First-principles data

Compound; Symmetry; System; Functional; Remark; Result
baryte-type caesium permanganate (001) surface; -; 4.0 Å slab; DFT (r2SCAN); -; surface energy 0.12 J/m2
Ag3Ti2 (100) surface; P4/nmm; 10.0 Å slab; DFT-PBEsol; -; "density of states within about 0.2 eV of the Fermi level 0.893 states/eV per atom; spin polarisation near the Fermi level 1.71 %; largest spin moment on one atom 1.207 μB"
AlCo2Ti; P4/mmm; niobium on the titanium site (Nb_Ti), 1 in every 8 substituted; DFT (r2SCAN); -; "lattice constant a 4.115 Å; lattice constant c 2.927 Å; mean distance from the doped site to its 8 nearest neighbours 2.535 Å; change in volume per atom 0.998 %"
AgAlMg6 (100) surface; I4/mmm; 8.9 Å slab; DFT (r2SCAN); doubtful; density of states within about 0.2 eV of the Fermi level 0.365 states/eV per atom
PS4Sc5; Immm; neutral interstitial sulfur (S_i), pure-element reservoirs, 30-atom supercell; hybrid DFT (HSE06); doubtful: it includes the strain energy of another functional's geometry; formation energy 2.60 eV
CuInY (10-10) surface; P-62m; 6.4 Å slab; HISS; -; calculated band gap 0.00 eV
ordered In0.5Al0.5As0.5Sb0.5; R3m; neutral interstitial arsenic (As_i), pure-element reservoirs, 28-atom supercell; MACE-MPA-0 (machine-learned potential); -; formation energy 1.96 eV
HInKSb (11-20) surface; R3m; 9.1 Å slab; PET-OMat-S+D3(BJ) (machine-learned potential); -; surface energy 0.46 J/m2